Computed values

## Σ49 (9-14)[11-2] symmetric tilt grain boundary in fcc Ir
DFT (PBEsol) results
remark: the same calculation in r2SCAN missed its lab check
grain boundary formation energy: 2.100 J m-2